Simulation summary

bare Cu(111), surface Cu atom (bonded to 9 Cu, and to S of the adsorbate; level with the adsorbate-free surface's top heavy atom; one of 2 alike) beside reacted SOCl2 (split into OS (on Cu) and 2 × Cl (on Cu)), coverage 1.14 per nm² by r2SCAN ΔSCF on r2SCAN+rVV10 geometries (remark: other products may be lower) => EB(Cu 2p3/2) (EF = 0, calibrated to one experimental line) 932.85 eV, Cu 2p3/2 core-level shift with respect to the substrate line 0.04 eV, Cu 2p3/2 BE shift from the substrate line (initial-state part only) 0.11 eV, screening component of the substrate-referenced copper 2p3/2 binding-energy shift -0.07 eV